Calculated properties

Formula  Space group  Method  Result
TiFeIrAl  F-43m, #216  r²SCAN  mean Bader charge (Ti) 1.50 e; mean Bader charge (Fe) -0.64 e; mean Bader charge (Ir) -2.91 e; mean Bader charge (Al) 2.05 e
Mg2Tl  P-62m  r²SCAN  bulk modulus 44 GPa
TaNb3Mo4  Pmmm  r²SCAN  states at the Fermi level per eV per atom of its element (Ta 5d) 0.36; states at the Fermi level per eV per atom of its element (Nb 4d) 0.37; states at the Fermi level per eV per atom of its element (Mo 4d) 0.54
Ti4C2BiAs  P-6m2, #187  r²SCAN  nearest neighbours (Ti–C) 2.15 Å; nearest neighbours (Ti–As) 2.61 Å; nearest neighbours (Ti–Bi) 3.02 Å
LiFe6Ge4  R-3m, #166  r²SCAN  largest spin moment within a sphere 2.58 μB; best other order less best altermagnet -299 meV per magnetic atom
AgPbMgCl5  C2/c, #15  r2SCAN+rVV10  electrons per atom (filled shells, Ag 4d) 9.9; band centre from the valence band top (filled shells, Ag 4d) -1.84 eV; electrons per atom (filled shells, Pb 6s) 2.0; band centre from the valence band top (filled shells, Pb 6s) -6.99 eV; electrons per atom (filled shells, Pb 6p) 1.2; electrons per atom (filled shells, Cl 3p) 5.6
YZnIn2  P4/mmm, #123  r²SCAN  volume 22.4 Å³ per atom
Sc6FeCo  I4/mmm, #139  r²SCAN  colour CIELAB (L*) 73; colour CIELAB (a*) -1; colour CIELAB (b*) -3; colour CIELAB (C*) 4